Calculated properties

At the r2SCAN+rVV10 shifted to the HSE06 gap level, K2FrH3 (No. 164) shows a no(589 nm) of 1.75 and a c-axis refractive index at 589 nm of 1.76. According to r2SCAN+rVV10 shifted to the HSE06 gap, SmTeI (No. 59) has an a-axis refractive index at 589 nm of 2.77, a nb(589 nm) of 3.04 and a c-axis refractive index at 589 nm of 2.58.